Calculated properties

[r2SCAN] NdMg₅Ni [No. 63] (remark: metallic, and in good metals electrons carry most of the heat): B/G = 1.93, speed of longitudinal sound waves = 4.84 km/s, transverse speed of sound = 2.68 km/s, Debye sound velocity v_D = 2.98 km/s, T_D = 317 K, κ_min = 0.72 W/m·K
[r²SCAN+U] LaCrTeO6 [P-31c]: valence-band separation E_v1 − E_v2 within the VBM spin channel = 0.00 eV
[r²SCAN+rVV10] Cs5NpS6 [C2/m]: distance to the convex hull = 108 meV per atom, E_coh = 3.60 eV atom⁻¹, ρ = 4.25 g/cm3, formation energy with SOC = -1.350 eV atom⁻¹
[r2SCAN] Nd₂Zn₁₇ [No. 166]: real permittivity ε′ at 633 nm = 2.6, imaginary permittivity ε″ at 633 nm = 30
[r2SCAN] Hf₃CuN [No. 63]: volume per atom = 16 Å³/atom
[HSE06] Mg3Ni3MnO8 [R-3m]: computed energy band gap = 3.8 eV
[r²SCAN shifted to the HSE06 gap] Na4OI2 [I4/mmm]: long-wavelength index of refraction = 1.80, electronic contribution to the dielectric constant = 3.23, index of refraction n for 589 nm light = 1.84, birefringence in the long-wavelength limit = 0.002, Δn(589 nm) = 0.002, Abbe number V_d = 23
[r2SCAN] Zr₂NbRh₅ [No. 55]: computed energy band gap = 0.0 eV
[r2SCAN] Tl₃Cr₂PaS₆ [No. 12]: mean atoms-in-molecules (AIM) basin volume for Tl = 31.3 Å³, mean atoms-in-molecules (AIM) basin volume for Cr = 9.9 Å³, mean atoms-in-molecules (AIM) basin volume for Pa = 18.4 Å³, mean atoms-in-molecules (AIM) basin volume for S = 25.0 Å³
[r2SCAN] Cu₆Au₅In [No. 65]: heat of formation = -0.1 eV atom⁻¹
[r²SCAN+rVV10] Tl₂PaI₂Br₄ [No. 12]: μ_0M_s = 0.035 T
[r2SCAN] Na3Ag3ZnCl8 [R-3m]: hole effective mass in the ab plane = 2.9 m_e, effective hole mass along the crystallographic c axis = 10 m_e